compound, space group, method, cell volume per atom [A^3/atom]
Nb3VMn8, "P1, no. 1", r2SCAN, 14.5
MgPdCuSi, "F-43m, no. 216", r2SCAN, 13.8
BaPTe3, "P21/c, no. 14", r2SCAN+rVV10, 35.0
Ba2PdBi3, "Pmm2, no. 25", r2SCAN+rVV10, 35.1
BaSn2Sb2, R-3m, r2SCAN+rVV10, 34.0
TlZnScCl6, "P-31c, no. 163", r2SCAN+rVV10, 27.5
Sc3BiP2, "P63/mmc, no. 194", r2SCAN, 21.2
FeRuIr, Imm2, r2SCAN, 13.3
Ni2Rh5Pt2, C2/m, r2SCAN, 13.6
Ca4H6O, P42/nmc, r2SCAN, 14.3
LaPdAuSi2, I-4m2, r2SCAN, 18.9
Tl4GaI5, "I4, no. 79", r2SCAN+rVV10, 40.5